[r2SCAN with half a core hole] amorphous In-Ga-Zn-O (In:Ga:Zn = 3:1:1), O atom (neighbours Zn at 1.95 Å (which has 4 O), Zn at 1.96 Å (4 O), Zn at 2.05 Å (4 O), In at 2.23 Å (6 O); 2.9 Å from the defect) at an O vacancy (charge +2; the missing O was bonded to 2 In and 2 Zn; nearest metals In at 2.0 Å, Zn at 2.3 Å, Zn at 2.3 Å, In at 3.0 Å and Zn at 3.4 Å) (remark: such values missed their lab check; a learned potential made the glass; includes a lasting rearrangement of the glass): shift of the onset of the O K-edge absorption (relative to the same atom without the defect) = 0.32 eV, shift of the centroid of the O K-edge absorption (relative to the same atom without the defect) = 0.12 eV
[PBEsol ΔSCF on r2SCAN+rVV10 geometries] bare W(110) slab, surface W atom (bonded to 10 W, and to C of the adsorbate; level with the adsorbate-free surface's top heavy atom; one of 2 alike) beside reacted GaMe3 (split into CH3Ga (on W) and 2 × CH3 (on W)), at a coverage of 0.88/nm² (remark: its lab check passed, but had no case like this; other products may be lower): core-level W 4f7/2 binding energy (from the Fermi level, calibrated to one measured line) = 31.22 eV, core-level W 4f7/2 binding-energy shift (relative to the substrate's own line) = -0.17 eV
[LAK ΔSCF on r2SCAN geometries] amorphous InGaZnO₄ with a low mass density of 4.75 g cm⁻³, Ga atom (neighbours O at 1.81, 1.83, 1.94 and 1.97 Å; nearest metal Zn at 2.87 Å), defect-free, melt-quenched sample 7 (remark: not checked against measurements; a learned potential made the glass): core-level Ga 2p binding-energy shift (relative to its element's mean in the defect-free film) = 0.33 eV
[rev-vdW-DF2] one H-for-Si substitution 2.5 Å deep in tetragonal WSi₂(112) with Si termination, H sits at the side of the vacancy, whose formation is included: height of H above the clean surface's top atoms = -3.36 Å, displacement of H from the lattice site = 1.07 Å, distance from H to the nearest W = 1.87 Å, distance from H to the nearest Si = 2.28 Å, Bader charge of H = -0.29 e, largest displacement of a host atom = 0.90 Å
[harmonic transition-state theory on optB88-vdW//rev-vdW-DF2] C₂H₅(ads) → CH₃(ads) + CH₂(ads) on Cu(111) (remark: the same calculation in rev-vdW-DF2 missed its lab check on barriers): log10 of the forward rate constant in s⁻¹ (200 °C) = -3.2, log10 of the forward rate constant in s⁻¹ (300 °C) = -0.4, log10 of the forward rate constant in s⁻¹ (400 °C) = 1.6, log10 of the backward rate constant in s⁻¹ (300 °C, per site at unit coverages) = 8.1
[ωB97M-V/SMD//B3LYP-D4 with no outer waters] aqueous conversion of [Ce(C2H4NO2)2(H2O)5]⁺ (tricapped trigonal prismatic, doublet, ligand bound by 2 amine N and 2 carboxyl O) to [Ce(C2H4NO2)2(H2O)6]⁺ (capped square antiprismatic, doublet, ligand bound by 1 amine N and 2 carboxyl O), balanced by liquid water; ligand, in any protonation state: glycinate (remark: not checked against measurements): standard Gibbs energy change at 25 °C = 9.1 kJ/mol
[r2SCAN+rVV10] organosilicate glass (SiCOH) with CH3/Si = 1 (Si₂₂C₂₂O₃₃H₆₆ model), reaction Si-CH3 + H2 → Si-H + CH4 of one molecule with one Si-CH3 bond, before the molecule arrives at one representative 1.85 Å Si–C bond, attacked Si coordinated by 3 O and 1 C, leaving C by 3 H and 1 Si at 110°, 111° and 112° to that bond (remark: the glass is a bond-switching model): Bader charge of the attacked Si = 3.15 e, Bader charge of the leaving C = -0.77 e
[ωB97X-D3(BJ)] gaseous MoOBr4, name: tetrabromooxomolybdenum: Hirshfeld charge on the Mo atom = 0.72 e, Hirshfeld charge on the O atom = -0.21 e, Hirshfeld charge on each Br atom = -0.13 e
[ωB97M-V without VV10//ωB97X-D3(BJ)] gaseous Ge(OMe)2, name: dimethoxogermanium (remark: not checked against measurements): mean static electronic polarizability = 9.82 Å³
[rev-vdW-DF2] H₂* → 2 H* on Si-terminated IrSi(011) (b < a < c setting) (remark: not checked against measurements): reaction energy (each species adsorbed separately) = -0.66 eV
[r2SCAN] α-TeO2 (space group P41212), Ta on Te's site: distance from the Ta atom to its nearest neighbour, O (charge +1) = 1.80 Å, displacement of the Ta atom from the lattice site (charge +1) = 0.24 Å, distance from the Ta atom to its nearest neighbour, O (charge -1) = 1.85 Å, displacement of the Ta atom from the lattice site (charge -1) = 0.13 Å
[HSE06] C on O's site near the interface of amorphous HfO2 on amorphous In2O3, 6.4 Å into the amorphous In2O3 from interface 1 (remark: one site in one model; shallow levels aren't counted; includes a wider rearrangement of the stack): stable charge across the gap of amorphous In2O3 = 4 e
[HSE06 on r2SCAN+rVV10 geometries] O-deficient, Al-doped monoclinic Hf₀.₅Zr₀.₅O₂ (P21/c), 6.25% of cation sites holding Al and 1.56% of O sites empty for charge neutrality, epitaxially strained to the (111) plane of the polar phase at -1% biaxial strain, in its own lowest-energy orientation, single Hf₁₅Zr₁₅Al₂O₆₃ SQS (remark: not checked against measurements; the monoclinic phase is strongly distorted): highest filled level relative to the polar Pca21 film's (aligned at the anions) = -0.14 eV, lowest empty level relative to the polar Pca21 film's (aligned at the anions) = 0.41 eV
[optB88-vdW//r2SCAN+rVV10] non-crystalline Si₃N₄ with 4.3 surface NH₂ and 4.3 surface NH per square nanometer, reaction [C5H7O2]* + HfI4 → I* + [C5H7O2]HfI3 at a full inhibitor layer of acetylacetone (enol) (bound by Hacac + NH2* → C5H7O2* + NH3; 3.4 per nm²), cell footprint 1.16 nm² (remark: not checked against measurements; its edge-sharing tetrahedra may be unusually reactive; one patch of a glass that a learned potential made; the slab has a lower form): reaction energy (from the separated reactants to the adsorbed products) = -0.75 eV, reaction energy (from the separated reactants to the separated products) = -0.27 eV
[RPBE on r2SCAN geometries] Ti₅Si₃ (pentatitanium trisilicide) (space group P6₃/mcm), Au diffusion by exchange with a vacancy, substitutional on the Ti site, paired with V_Ti (remark: not checked against measurements; activation energies built on it missed their lab check): migration barrier (along [001]) = 2.47 eV, upper bound on the migration barrier (in all three dimensions) = 2.98 eV, top of the highest hop in which the guest moves (above the lowest guest-vacancy pair) = 1.05 eV
[transition-state theory on r2SCAN+rVV10] otherwise clean Si(001)-(2×1) with one subsurface P atom directly below the reaction site, reaction PH2* → PH* + H* (decomposition of an adsorbed fragment; the group's H moves to a surface Si atom that is two bonds from its site, and its P atom bonds to a surface Si atom that is two bonds from its site) at the two atoms of one dimer (Si-PH2 and Si-H), cell cross-section 2.36 nm² parallel to the surface (remark: this method missed its lab check on barriers; a bare dimer is flat rather than buckled in some state): log10 of the rate constant of crossing the barrier in s⁻¹ (400 °C) = 8.1, log10 of the rate constant of crossing the barrier in s⁻¹ (600 °C) = 9.1, log10 of the rate constant of crossing the barrier in s⁻¹ (800 °C) = 9.8, log10 of the rate constant of crossing the barrier in s⁻¹ (1000 °C) = 10.2